compound	symmetry	case	theory	remark	result
Zn$_{7}$S$_{4}$Se$_{3}$	Cm, No. 8	Zn-site Al (AlZn) (site 4 of 7), 1 in 14	OFR2	doubtful: it includes the strain energy of another functional's geometry	substitution energy 1.23 eV
Lu$_{2}$PdPtSi$_{2}$	Pc, No. 7	-	BEEF-vdW	-	density of states within about 0.4 eV of the Fermi level 0.559 states/eV per atom
CoSn$_{2}$	I4/mcm, No. 140	Sn-site Pt (PtSn), 1 in 16	optB86b-vdW	-	density of states within about 0.4 eV of the Fermi level 0.688 states/eV per atom
tiemannite (HgSe)	-	Hg-site W (WHg), 1 in 16	DFT-LDA	doubtful: the moment doesn't fit the electron count, so bands are partly filled on this k-mesh	net spin moment of the cell 0.882 μB; largest spin moment on one atom 0.474 μB
In2PSb	Ima2	(010) surface, 11.0 Å film	HSE	-	calculated smallest direct gap 1.104 eV
Mg$_{3}$HgZn$_{4}$Te$_{8}$	P3m1, No. 156	Zn-site In (InZn) (site 1 of 4), 1 in 12	optPBE-vdW	doubtful: it includes the strain energy of another functional's geometry	substitution energy 0.77 eV
SrScPt2Ga2	P-3m1	(10-10) surface, 11.4 Å film	r²SCAN	-	density of states within about 0.2 eV of the Fermi level 0.643 states/eV per atom
Mg2Cd3Se2Te3	Cm	neutral Li interstitial, 30-atom cell, from the pure elements	PBEsol+D3(BJ)	doubtful: it includes the strain energy of another functional's geometry	defect formation energy -0.01 eV
BaCu$_{2}$Al(010) surface	Pmmn, No. 59	13.9 Å film	HSE12	-	calculated band gap 0.00 eV
ScGeSb$_{3}$Te$_{7}$	P3m1, No. 156	Sb-site Si (SiSb) (site 3 of 3), 1 in 9	vdW-DF2	doubtful: the moment doesn't fit the electron count, so bands are partly filled on this k-mesh	net spin moment of the cell 0.558 μB; largest spin moment on one atom 0.058 μB
Sr$_{2}$Pd(101) surface	I4/mcm, No. 140	12.7 Å film	GGA-PBEsol	-	surface energy 0.51 J/m²
Mn3Fe4	R3m	(11-20) surface, 6.1 Å film	GGA-PBEsol	not the ground state; doubtful	work function 4.13 eV
MgCd2Se3	Cm	S substituting for Se (site 2 of 6), 1 in 12	r²SCAN	-	substitution energy -0.16 eV
CdSn$_{4}$Te$_{5}$	I4/mmm, No. 139	neutral Cd-on-Te antisite (CdTe) (next to 4 Cd and 2 Sn), 50-atom cell, from the pure elements	HSE	doubtful: it includes the strain energy of another functional's geometry	defect formation energy 1.99 eV
FeAg6Cu2	Fmmm	-	EAM (force field)	-	shear modulus (Hill average) 38.41 GPa; Young's modulus (Hill average) 104.0 GPa; highest zone-centre vibration of the computed cell 199.5 cm⁻¹; Poisson's ratio (Hill average) 0.353; longitudinal speed of sound in a polycrystal 4.163 km/s; transverse speed of sound in a polycrystal 1.982 km/s
Ga4SiO8	C2/m	-	r2SCAN+D4	-	volume 10.4 Å³ per atom